First-principles data

| compound | space group | theory | remark | result | experiment |
|---|---|---|---|---|---|
| triclinic Tl₂AgGa₃Al₄S₁₂ | P1 | Boltzmann equation in r2SCAN | - | relative coherence contribution to the lattice thermal conductivity at room temperature (r2SCAN) 22 %; ratio of largest to smallest principal lattice thermal conductivity at room temperature from the phonon Boltzmann equation at the r²SCAN level 2.96; lowest principal lattice thermal conductivity at room temperature from the phonon Boltzmann equation with r2SCAN force constants 0.47 W/m-K; mean fractional phonon linewidth ⟨Γ/ω⟩ at room temperature from r²SCAN 2.3 %; average lattice thermal conductivity at room temperature from the Boltzmann transport equation with r2SCAN 0.82 W/m-K | - |
| monoclinic Cs₂Te₂Se | Cc | DFT (PBEsol) | - | formation energy -0.80 eV/atom | - |
| monoclinic Gd₅Sc₃O₁₂ | P2₁/c | r2SCAN meta-GGA | - | frequency of the lowest Γ-point optical mode -31 cm⁻¹ | - |
| monoclinic Zn₈Zr₇TiN₁₆ | Pm | r2SCAN meta-GGA | without LO-TO splitting | highest optical phonon frequency at Γ 742 cm⁻¹ | - |
| tetragonal Li₃Pt₂In₃ (111) surface | P4̄m2 | r2SCAN meta-GGA | - | E_surf 0.95 J/m2 | - |
| Ti2AlC | P63/mmc | r2SCAN meta-GGA | - | shear modulus μ 112 GPa; Young's modulus of elasticity 267 GPa | Ti2AlC (MAX phase, P63/mmc): Young's modulus 277 GPa; Ti2AlC (MAX phase, hexagonal, P63/mmc): shear modulus 119 GPa |
| tetragonal RbNaHgSnTe₄ | I4̄ | HSE06 hybrid DFT | - | computed E_g 1.49 eV | - |
| monoclinic CsHg₂NbMo₂Te₂Se₄ | Cm | r2SCAN+rVV10 | - | formation energy -0.69 eV/atom | - |
| tetragonal Li₂PtH₂ | I4/mmm | r2SCAN meta-GGA | - | net magnetization 0.00 μB/atom | - |
| SrAg2GeS4 | I-42m | r2SCAN meta-GGA | - | atomic volume 22.5 Å^3/atom | - |
| Dy2Se5 | Cmcm | r2SCAN, with independent particles | - | film k at 365 nm 0.88; optical constant n of the film at a wavelength of 365 nm 2.52 | - |
| LiSiBS4 | I-4 | r2SCAN+rVV10 | - | mass per unit volume 2.28 g/cm³; formation energy ΔE_cp relative to the most competing phases 10 meV/atom; E_coh 4.43 eV/atom | - |